compound	system	functional	remark	energy change on ligand uptake [eV]
($\bar{1}$11) HfF$_{4}$ surface	reaction Hf(CH3)3* + F* + Al(CH3)3(g) → Hf(CH3)4* + AlF(CH3)2(g) at a top Hf atom (originally bonded to 6 F), cell area 1.78 nm²	RPBE//r2SCAN+rVV10	not checked against measurements	1.08
six-coordinate site of α-AlF$_{3}$(01$\bar{1}$2)	reaction AlCl* + F* + SiCl4(g) → AlCl2* + SiFCl3(g) at a top Al atom (originally bonded to 6 F), cell area 1.92 nm²	rev-vdW-DF2//r2SCAN+rVV10	not checked against measurements; a state may be metastable	0.39
fluorinated m-ZrO$_{2}$($\bar{1}$11), F areal density 18.0 × 10¹⁴ cm⁻²	reaction Zr(OH)2* + F* + H2O(g) → Zr(OH)3* + HF(g) at a top Zr atom (originally bonded to 6 F; already out on the surface, 6.4 Å from its lattice site), for a reconstructed variant of the surface, lateral cell area 1.33 nm²	rev-vdW-DF2//r2SCAN+rVV10	not checked against measurements; a state may be metastable; includes a rearrangement of the surface; the surface has many rebuilt forms, and lower ones may exist; the surface is metastable, as it has a lower form	0.31
adsorbate-free rutile-type TiO$_{2}$(110)	reaction Ti(dmae)2* + Hdmae(g) → Ti(dmae)3* + H* (on O) (dmae = 2-dimethylaminoethoxide) at a top Ti atom (originally bonded to 5 O), cell area 1.15 nm²	r2SCAN+rVV10	not checked against measurements; a state may be metastable; crowded by its periodic images; sensitive to the slab's thickness	-1.42